A surface O atom (bonded to 2 Hf, and to S of the adsorbate; accepting an H bond from O; 2.1 Å below the adsorbate-free surface's top heavy atom) beside adsorbed atomic S on amorphous HfO$_{2}$ with a surface OH density of 6.7 nm⁻² (surface coverage 0.84 nm⁻²) was studied in HSE06 ΔSCF on r²SCAN+rVV10 geometries (remark: its lab check passed, but had no case like this; one small patch, and a learned potential made the glass; a bond of the surface opens), where its O 1s BE (vs. E$_{vac}$ of the adsorbate-free surface, one-point calibration to experiment) equals 536.02 eV and its O 1s relative binding energy (substrate line set to zero) equals 1.68 eV.
An O atom (bonded to 2 Al at 1.81 to 1.84 Å and 1 Mo at 2.16 Å; 2.7 Å from the defect's centre; 1.9 Å into the amorphous Al2O3 from the electrode's outer plane) at interstitial O (1.1 Å outside the electrode's outer plane) in a stack of amorphous Al$_{2}$O$_{3}$ sandwiched between Mo(110) electrodes with 6.2 additional O atoms/nm² was studied in LAK ΔSCF on r²SCAN geometries (remark: atoms' shifts narrowly missed their lab check; one small model of the interface; the stack has a lower, rebuilt form; the oxide's binding energies are probably too high), where its O 1s core-electron binding energy (CEBE) from the Fermi level, with one-line calibration to experiment equals 530.38 eV.
An O atom (in C2H5O2; bonded to C, and to Si of the surface) of reacted acetic acid (turned into C2H5O2 (with H from the slab, on Si)) on α-cristobalite SiO$_{2}$(101) surface carrying 4.9 Si-H per nm² (surface coverage 0.61 nm⁻²) was studied in PBEsol ΔSCF on r²SCAN+rVV10 geometries (remark: its lab check passed, but had no case like this; other products may be lower), where its O 1s BE (vs. E$_{vac}$ of the adsorbate-free surface, one-point calibration to experiment) equals 537.62 eV and its O 1s relative binding energy (substrate line set to zero) equals -0.08 eV.
Within PBEsol ΔSCF on r²SCAN+rVV10 geometries, a surface O atom (bonded to H and Zn, and to Ga of the adsorbate; accepting an H bond from O; 0.1 Å above the adsorbate-free surface's top heavy atom) beside the adsorbed product of the step O-H* + GaMe3 → O-GaMe2* + CH4 on hydroxylated wurtzite ZnO(10-10) slab with surface densities of 3.0 terminal OH, 3.0 bridging OH and 3.0 H$_{2}$O per nm² (surface coverage 0.75 nm⁻²) (remark: its lab check passed, but had no case like this; the product may have lower forms) is found to have an O 1s BE (vs. E$_{vac}$ of the adsorbate-free surface, one-point calibration to experiment) of 536.77 eV and an O 1s relative binding energy (substrate line set to zero) of 1.72 eV.
Within r²SCAN ΔSCF on r²SCAN+rVV10 geometries, a surface O atom (bonded to 2 Al, and to Al of the adsorbate; level with the adsorbate-free surface's top heavy atom; one of 3 alike) beside the adsorbed product of the step O-H* + (O)2AlEt* → (O)3Al* + C2H6 (earlier: AlEt3 monomer binds at O-H and loses Et as C2H6, then the grafted group loses Et as C2H6 to another O-H) on hydroxyl-terminated α-Al$_{2}$O$_{3}$(0001) at a bridging OH coverage of 15.3 nm⁻² (surface coverage 0.73 nm⁻²) (remark: its lab check passed, but had no case like this; the product may have lower forms) is found to have an O 1s BE (vs. E$_{vac}$ of the adsorbate-free surface, one-point calibration to experiment) of 533.99 eV, an O 1s relative binding energy (substrate line set to zero) of -0.25 eV, an O 1s BE shift from the substrate line (initial-state part only) of -0.75 eV and an O 1s final-state shift vs. the substrate line of 0.50 eV.
Within HSE06 ΔSCF on r²SCAN+rVV10 geometries, an O atom (bonded to H and C, and to Ti of the surface) of intact adsorbed EtOH on hydroxyl-covered anatase TiO$_{2}$(001) with a terminal OH density of 4.7 × 10¹⁴ cm⁻² (surface coverage 0.78 nm⁻²) (remark: the real surface's full reconstruction is left out) is found to have an O 1s BE (vs. E$_{vac}$ of the adsorbate-free surface, one-point calibration to experiment) of 539.27 eV and an O 1s relative binding energy (substrate line set to zero) of 3.51 eV.
Within HSE06 ΔSCF on r²SCAN+rVV10 geometries, an O atom (bonded to Si of the surface; accepting 2 H bonds from N) of reacted O2 (split into O (on Si) and H2NO (with NH2 from the slab, with no bond to the surface)) on β-Si$_{3}$N$_{4}$ (10-10) with surface densities of 4.5 nm⁻² for NH$_{2}$ and 4.5 nm⁻² for NH (surface coverage 0.76 nm⁻²) (remark: its lab check passed, but had no case like this; other products may be lower; less sure, as electrons probably drifted into a level that the hole pulls down) is found to have an O 1s BE (vs. E$_{vac}$ of the adsorbate-free surface, one-point calibration to experiment) of 533.49 eV.
An O atom (bonded to C, and to 3 Mo of the surface) of intact adsorbed 2,2,6,6-tetramethyl-3,5-heptanedione (enol) on clean Mo(110) (surface coverage 0.65 nm⁻²) was studied in r²SCAN ΔSCF on r²SCAN+rVV10 geometries (remark: its lab check passed, but had no case like this), where its E$_{B}$(O 1s) (E$_{F}$ = 0, calibrated to one experimental line) equals 531.53 eV.